First-principles data

| Formula | Space group | Case | Functional | Remark | Energy of substitution [eV] |
|---|---|---|---|---|---|
| TaNb2MoGe8 | Pm | Al substituting for Ge (site 1 of 8), 1 in 16 | vdW-DF2 | - | 0.13 |
| TiOsRuSi | F-43m | B substituting for Si, 1 in 8 | DFT-LDA | doubtful: it includes the strain energy of another functional's geometry | 2.83 |
| Mg3HfAu4 | P4/mmm | Ag substituting for Mg (site 1 of 2), 1 in 12 | mBEEF | doubtful: it includes the strain energy of another functional's geometry | 1.33 |
| TiTaN | P3m1 | P_N, 1 out of 9 | HSE06 hybrid DFT | - | 3.29 |
| Ca₅Bi₃ | P6₃/mcm | Cd_Bi, 1 out of 12 | BEEF-vdW | doubtful: it includes the strain energy of another functional's geometry | 1.59 |
| Ta₂Nb₃CN₄ | P6̄m2 | B_N (next to 3 Nb and 3 Ta), 1 out of 16 | SevenNet-0 (machine-learned potential) | - | 2.22 |
| La₃AlO₆ | Cmc2₁ | Se_O (site 3 of 4), 1 out of 24 | r2SCAN meta-GGA | - | 3.87 |
| hexagonal perovskite Ba₅Nb₄O₁₅ | - | Ag_Nb (6-fold site), 1 out of 4 | MACE-MPA-0 (machine-learned potential) | - | 11.57 |
| Y₃Rh₉Sn₃Si₂ | P6̄2m | Lu_Y, 1 out of 6 | DFT (PBEsol) | - | 0.00 |
| Cd₂Zn₂SSe₃ | Amm2 | Ga_Cd, 1 out of 8 | HSE06 hybrid DFT | - | 1.31 |
| Ga₂AlAs₃ | C222₁ | Si_Ga (site 1 of 2), 1 out of 8 | DFT (PBEsol) | doubtful: it relaxed to a cell whose proportions differ from the given one's by over 8% | 1.28 |
| BaZrO3 | Imma | Pb substituting for Ba, 1 in 8 | PET-OMat-S (machine-learned potential) | doubtful | 4.08 |